Ba4BrSbSe2 (I4/mmm), neutral Sb interstitial, 32 atoms per supercell, pure elements as reference by HSE06 hybrid DFT (remark: doubtful: it includes the strain energy of another functional's geometry) -> formation energy 2.93 eV
ordered Hf0.25Zr0.75SSe (P1), neutral vacancy on the Se sublattice (site 4 of 4), 24 atoms per supercell, pure elements as reference by r²SCAN+D3(BJ) -> formation energy 3.79 eV
AgInTe2 (silver indium telluride) (P-4m2), neutral vacancy on the Ag sublattice, 32 atoms per supercell, pure elements as reference by MACE-MPA-0 (machine-learned potential) -> formation energy 0.32 eV
α-GeO8P2Sr, neutral H in an interstitial position, 48 atoms per supercell, pure elements as reference by DFT-LDA (remark: doubtful: it includes the strain energy of another functional's geometry) -> formation energy 1.61 eV